Simulation summary

- crystalline SiGe (F-43m) containing 6.25 B_Si impurities per hundred Si sites (1.5×10²¹ cm⁻³), ordered alloy supercell, periodic charge-neutral doping, pristine r2SCAN lattice constants, SOC not included: LAK on r2SCAN geometries (remark: the same calculation in HSE06 missed its lab check) calculated change in the band gap (undoped host with as many holes in jellium) 0.030 eV, optical effective mass (undoped host with as many holes in jellium) 0.365 m_e, unscreened plasma energy (undoped host with as many holes in jellium) 2.35 eV
- AlN, layered hexagonal, buckling suppressed by constraint, cation-site dopants Ca (16.7%) and V (8.33%), fully relaxed, single Al36Ca8V4N48 SQS: DFT (LDA) (remark: not checked against measurements) lattice constant a 3.389 Å, lattice constant c 4.233 Å
- supported Nb_4 cluster on bare TiN(100), lowest-energy isomer identified, without surface reaction: RPBE (remark: the same calculation in r2SCAN+rVV10 missed its lab check; a much lower form may have been missed) binding energy per atom against isolated adatoms (positive if bound) 2.03 eV, energy to detach one atom as an isolated adatom 3.59 eV, energy per atom relative to the bulk metal 1.51 eV, binding energy per atom against free atoms (positive if bound) 4.87 eV, energy to split into adsorbed clusters of 2 and 2 atoms 2.74 eV
- amorphous InGaZnO4 (cooled at 3 K/ps), In atom (neighbours O at 2.13, 2.14, 2.15, 2.27 and 2.28 Å; H at 1.90 Å; nearest metal Ga at 3.12 Å; 1.9 Å from the defect) at interstitial H (charge -1; as H on metal; nearest metals In at 1.9 Å, Zn at 1.9 Å, Zn at 2.5 Å, In at 3.2 Å and In at 3.3 Å): r2SCAN ΔSCF (remark: not checked against measurements; a learned potential made the glass; usually not the lowest form at this charge; includes a lasting rearrangement of the glass; without the cell's charged background, about 0.2 eV higher per unit of positive charge) core-level In 3d binding-energy shift (relative to its element's mean in the defect-free film) -0.35 eV
- isolated neutral Al–Os atom pair, lowest-energy electronic solution found, head-on encounter, energy as ECM: scalar-relativistic PBE0 (remark: not checked against measurements; lacks spin-orbit coupling, which matters here) distance of closest approach (at 1 eV) 1.759 Å, distance of closest approach (at 3 eV) 1.681 Å, distance of closest approach (at 10 eV) 1.515 Å, distance of closest approach (at 30 eV) 1.291 Å, distance of closest approach (at 100 eV) 1.023 Å
- Ge-O bond breaking by H2O2(aq), without O-O scission, in GeO2 modeled as a Ge(OH)2F-OGe(OH)3 cluster, 3 added explicit waters, c(etchant) = 1 mol/L, along the associative path: r2SCAN-D4/SMD//B3LYP-D4 (remark: this method missed its lab check) Gibbs energy barrier at 25 °C (largest rise from the reactants or any minimum reached first) 27.0 kJ/mol, log10 of the Eyring rate per bond in s⁻¹ (25 °C, 1 mol/L of etchant) 8.1
- B2 LuAu (#221), r2SCAN-optimized geometry: PBEsol + Boltzmann transport with a constant relaxation time (remark: the same calculation in r2SCAN missed its lab check on Hall coefficients for a constant mean free path) ordinary weak-field Hall coefficient at 295 K (negative if electron-like) 1.00 ×10⁻¹⁰ m³/C
- zinc selenide, Zr incorporated on the Zn sublattice: G0W0@r2SCAN + r2SCAN relaxation energies (remark: less sure for a partly filled d or f shell; the host's gap may be too narrow; not converged with the cell's size; not checked against measurements) transition level above valence band (+2/+1) 1.64 eV
- coincidence interface of Si-terminated CoSi2(111) with β-Si3N4(0001), 4:1 heterointerface supercell, azimuthal angle 0°, misfit strain of -1.2% and -1.2% accommodated in Si3N4: DFT (PBEsol) (remark: not checked against measurements; an idealized interface) work of cleaving inside the CoSi2, leaving its interfacial layer attached 3.26 J/m²
- α-quartz SiO2(0001) with 9.7 geminal silanols per nm², etch step (*O)2SiF2 + HCl(g) → (*O)SiClF2 + *OH (HCl breaking the Si-O back bond), 1.44 nm² cell: ωB97M-V//r2SCAN+rVV10 with a CCSD(T) cluster correction (remark: r2SCAN+rVV10 missed its lab check on barriers; a higher saddle may lie on the way; the saddle covers only a later part of the step; the saddle covers only part of the step) reverse barrier 0.56 eV
- fcc Cu Σ3(111)[1-10] symmetrical tilt grain boundary with Pt solute, Γ = 1/0.66 atoms/nm²: DFT (r2SCAN) (remark: only its sign was checked against measurements) Rice-Wang change in the work of separation per solute atom (negative if embrittling) (solute at its most stable site on either fracture surface) -0.18 eV, change in the work of separation per area (solute at its most stable site on either fracture surface) -0.04 J/m²
- ZnMe2 adsorbed on Ir(111), with a quarter layer of O in fcc hollows (2×2), coverage 0.98 per nm², reacted: split into ZnCH3 (on Ir) and CH3 (on Ir), 1 Zn-C bond opened: r2SCAN+rVV10 shortest bond from adsorbate Zn to surface Ir 2.59 Å, shortest bond from adsorbate C to surface Ir 2.10 Å
- silicon, defect pair of a C interstitial defect and Pt on a lattice site, charge +1, spin 1/2, about Cs symmetry, nucleus: Si with 1 C at 1.84 Å, 3 Si at 2.33 to 2.44 Å and 1 Pt at 2.68 Å, 1.84 Å from the atom with the most spin: r2SCAN on HSE06 geometries (remark: the isotropic part lacks core polarization) isotropic ²⁹Si hyperfine coupling a 23.5 MHz, axial ²⁹Si hyperfine coupling b (A∥ = a + 2b) 0.62 MHz
- formation of cyclo[CH2CH2CH2CH2CH2CH]* and H* from cyclo[CH2CH2CH2CH2CH2CH2]* on the Mo(110) facet: rev-vdW-DF2 (remark: not checked against measurements) reaction energy (each species adsorbed separately) -0.35 eV
- ruthenium (#194), open step along [1-100] on the (0001) surface, unreconstructed monatomic steps, vicinal (1 1 -2 11) surface, terrace width 7.4 Å, averaged over the two alternating steps: LDA on rescaled PBEsol geometries (remark: the same calculation in r2SCAN+rVV10 missed its lab check) step formation energy per period 1275 meV, step formation energy per length 275.2 meV/Å
- H3O⁺-promoted hydrolysis of the Ge-F bond of [GeF4-F]⁻ in water, 3 added explicit waters, c(etchant) = 1 mol/L, along the associative path: ωB97M-V/SMD//B3LYP-D4 (remark: this method missed its lab check; a structure keeps a stray imaginary mode) electronic energy of the first transition state relative to the separated reactants (Ge-O forms) -30.0 kJ/mol
- the reaction 3 Ir(C2H4)2Cp(g) + 5/3 Si3H8(g) → Ir3Si5(s) + 3 CpH(g) + 6 C2H4(g) + 31/6 H2(g): RPBE//rev-vdW-DF2 (remark: this method missed its lab check, putting depositions too far uphill) electronic reaction energy -6.17 eV, reaction free energy with each gas at 1 bar (200 °C) -12.27 eV, reaction free energy with each gas at 1 bar (300 °C) -13.46 eV, reaction free energy with each gas at 1 bar (400 °C) -14.63 eV
- HfZrO4 (Pc), Ag on Hf's site, polar orthorhombic phase, Hf and Zr in alternate (001) planes, charge -3, atom: Zr with 7 O at 1.99 to 2.35 Å, 3.6 Å from the defect: DFT (r2SCAN) Bader charge of Zr (ground state) 2.64 e, change in the Bader charge of Zr (from the perfect crystal) -0.03 e
- perovskite SrTiO3:Hf (1 Hf_Ti per 4 f.u.), fully strained (001) film on SrRuO3, space group P4, axes apc ≤ bpc, single domain, T = 0 K, fixed strain: r2SCAN+rVV10 with PBEsol's Born charges and ε∞ (remark: this method missed its lab check; functionals give different space groups; for one orientation of the dopants; the cell is polar, so this may be a frozen ferroelectric's response; r2SCAN+rVV10 missed a lab check of how strain shifts anatase's soft mode; omits the quantum motion that keeps real SrTiO3 non-polar) polarization induced by 1 MV/cm (normal to the film, in the softer sense) 4.12 μC/cm², energy density stored at 1 MV/cm (normal to the film, in the softer sense) 2.17 J/cm³
- bare (001) surface of the monoclinic polymorph of HfO2, ordered monolayer of the carboxylic acid C12H24O2 (R-COOH → RCOO* + H*, R = undecyl, H* on a surface anion), molecular coverage 3.79 nm⁻², 1 per periodic cell: rev-vdW-DF2 (remark: not checked against measurements; includes a rearrangement of the surface) reaction energy per molecule (from the uncoated surface and the gas, negative if favourable) -3.24 eV, reaction energy per area (from the uncoated surface and the gas, negative if favourable) -12.3 eV/nm²
- InP (F-43m) with S on 1.56% of the P sites (3.1×10²⁰ cm⁻³), periodic array of neutral dopants, at the undoped r2SCAN+rVV10 lattice, no spin-orbit coupling: TASK on r2SCAN geometries (remark: the same calculation in HSE06 missed its lab check; the Fermi level is uncertain; the sampled k-points may miss some valleys) Fermi level above the valence band edge 2.442 eV, rise of the absorption edge 0.700 eV
- H-covered AlN(0001)-2×2 with N adatoms, neutral Y atom on Al's site, calculated in a cell of 1.00 square nanometers: r2SCAN+rVV10 (remark: its k-points omit Γ, so the gap may be too wide) calculated gap of the thin slab with its surface states (with Y in the third atomic layer) 4.38 eV, calculated gap of the thin slab with its surface states (with Y in the fifth atomic layer) 4.29 eV
- isolated neutral Ar–Zn atom pair, lowest-energy electronic solution found, head-on encounter, energy as ECM: scalar-relativistic CCSD(T) (remark: not checked against measurements) distance of closest approach (at 1000 eV) 0.508 Å, distance of closest approach (at 3000 eV) 0.337 Å
- surface-bound WI4 on silicon-terminated tetragonal WSi2(112): rev-vdW-DF2 (remark: this method missed its lab check on binding energies; the surface itself rearranges; some starts fell apart, so it may be short-lived) harmonic free energy of adsorption at 10 Pa (200 °C) -2.39 eV, harmonic free energy of adsorption at 10 Pa (300 °C) -2.10 eV, harmonic free energy of adsorption at 10 Pa (400 °C) -1.81 eV
- Ba3Sn5 (#63), relaxed using the r2SCAN functional, b the shortest axis and c the longest: r2SCAN+SOC + Boltzmann transport with a constant relaxation time (remark: the same calculation in r2SCAN missed its lab check on Hall coefficients for a constant mean free path) ordinary weak-field Hall coefficient at 295 K (negative if electron-like) (field along a) 10.4 ×10⁻¹⁰ m³/C, ordinary weak-field Hall coefficient at 295 K (negative if electron-like) (field along b) 16.1 ×10⁻¹⁰ m³/C, ordinary weak-field Hall coefficient at 295 K (negative if electron-like) (field along c) -2.49 ×10⁻¹⁰ m³/C, ordinary weak-field Hall coefficient at 295 K (negative if electron-like) (averaged over directions) 7.99 ×10⁻¹⁰ m³/C
- monoclinic (P21/c) HfO2 with Nb on 12.5% of cation sites and N on 6.25% of anion sites, fully relaxed, single Hf28Nb4O60N4 SQS: HSE06 on r2SCAN+rVV10 geometries (remark: not checked against measurements) highest filled level relative to the polar Pca21 phase's (aligned at the anions) -0.18 eV, lowest empty level relative to the polar Pca21 phase's (aligned at the anions) 0.03 eV
- gas-phase dissociation GaMe(OAc) → Ga(OAc) + CH3: ωB97M-V//ωB97X-D3(BJ) (remark: not checked against measurements) bond dissociation energy at 0 K 1.01 eV
- aqueous half-reaction [Co(NO3)(H2O)5]²⁺ + e⁻ ⇌ [Co(NO3)(H2O)5]⁺, ligand, in any protonation state: nitrate: LC-ωPBE-D3(BJ)/SMD//B3LYP-D4 with no outer waters and a literature proton hydration energy (remark: the same calculation in ωB97M-V/SMD missed its lab check; the method's mean absolute error on like measurements is 0.44 V) standard reduction potential vs SHE 2.54 V
- borophosphosilicate glass with a 3:2:14 molar ratio of boron to phosphorus to silicon (model composition Si28B6P4O75), reaction P-O + HF → P-F + H-O of one molecule with one P-O bond, one representative 1.56 Å P–O bond in a 151° P–O–Si linkage, with 4 O ligands on the attacked P and 1 P and 1 Si on the leaving O: r2SCAN+rVV10 (remark: barely checked against measurements; the glass is a bond-switching model; other bonds change too; probably about 0.2 eV too low, to judge by coupled cluster on molecules; the highest of 3 saddles; the H passes by way of another atom; a higher saddle may lie on the way) transition-state energy (relative to the free gas and the empty glass) 0.82 eV, activation barrier (from the molecule's lowest state beside the bond) 1.40 eV
- β-Ga2O3 (C2/m) containing W_Ga defects at 9.5×10²⁰ cm⁻³ (2.5% of all Ga sites), periodically repeated neutral dopants, site with 6 O neighbors, r2SCAN lattice constants of the pristine host, no SOC: LAK on r2SCAN geometries (remark: not checked against measurements; dopant states pin the Fermi level, so the carrier count is an estimate) Fermi level above the conduction band edge (undoped host with as many electrons in rigid bands) 0.148 eV, density of states at the Fermi level (undoped host with as many electrons in rigid bands) 4e+20 per eV per cm³
- 2H polytype of MoTe2 (P63/mmc) with tantalum replacing 12.5% of the molybdenum (1.6×10²¹ dopant atoms per cm³), periodically doped bulk layered solid, neutral dopants, cell held at the pristine r2SCAN+rVV10 size and shape, no spin-orbit interaction: TASK on r2SCAN+rVV10 geometries (remark: not checked against measurements) energy of the conduction valley at K relative to the band edge (undoped host) 0.027 eV, change on doping in the energy of the conduction valley at K relative to the band edge 0.043 eV, depth of the valence valley at K below the valence band edge (undoped host) 0.038 eV, change on doping in the depth of the valence valley at K below the valence band edge -0.059 eV
- polar Pca2₁ orthorhombic Hf0.5Zr0.5O2, (111) layer under equibiaxial strain of +2%, one Hf16Zr16O64 special quasi-random cell, domain-wall-free switching through Pbcm with oxygen displaced across the cation layers: DFT (r2SCAN) (remark: not checked against measurements) switching barrier 178.2 meV per formula unit, spontaneous polarization (half the charge switched along c) 72.7 μC/cm²